First-principles data

trigonal In2AlF9 (P321, trigonal) by r²SCAN => average electron effective mass 0.53 m0
CsTlThCl6 (P-31c) by r2SCAN+rVV10 => average electron effective mass 1.30 m0
monoclinic CaWF5 (C2/c, monoclinic) by r2SCAN+U => average electron effective mass 0.69 m0
monoclinic Li2LaYSe4 (P2/m, monoclinic) by r²SCAN => average electron effective mass 0.54 m0
tetragonal Tl2SnCl2F2 (I4/mmm, tetragonal) by r2SCAN+rVV10 => average electron effective mass 0.73 m0
orthorhombic lead zirconate (PbZrO3) (Pnma, orthorhombic) by r²SCAN => average electron effective mass 0.41 m0
cubic Sr3W5N12 (Ia-3d, cubic) by r²SCAN => average electron effective mass 0.60 m0
triclinic C6H7N2NaO6 (P-1, triclinic) by r2SCAN+rVV10 => average electron effective mass 9.70 m0
orthorhombic BaCuTiS3 (Cmcm, orthorhombic) by r²SCAN => average electron effective mass 1.10 m0
monoclinic C13H11N7O3 (P2/c, monoclinic) by r2SCAN+rVV10 => average electron effective mass 8.90 m0
trigonal Dy2GeBr2 (P-3m1, trigonal) by r2SCAN+rVV10 => average electron effective mass 0.29 m0
Pb2InPuBr8 (P2/m) by r2SCAN+rVV10 => average electron effective mass 14.00 m0